compound	functional	remark	E_f [CH₄(g)/NH₃(g)/H₂(g) reference] [eV]
CCN adsorbed on Si-terminated tetragonal MoSi2(112)	RPBE//rev-vdW-DF2	the same calculation in rev-vdW-DF2 missed its lab check	4.28